Computed values

1. tetragonal CuBe$_2$GaS$_4$(110) [I$\bar{4}$2m, #121], outermost layer CuGaS$_2$, subsurface Be$_2$S$_2$, from the bulk band edges: HSE06 electron affinity (EA) 2.72 eV